First-principles data

## hydroxylated α-cristobalite SiO2(101) (single silanols, 4.9 OH/nm²), band of the O-H stretch of OH bonded to Hf and Si (one mode per cell) at the reacting site before the step Hf-O-H* + SiMe3(NMe2) → Hf-O-SiMe3* + HNMe2 (earlier: HfCl4 binds at O-H and loses Cl as HCl, then H2O replaces the grafted group's Cl with OH, releasing HCl (three times)), cell covering 1.6 square nanometres
rev-vdW-DF2 results
mean length of the bonds involved in the stretch: 0.979 Å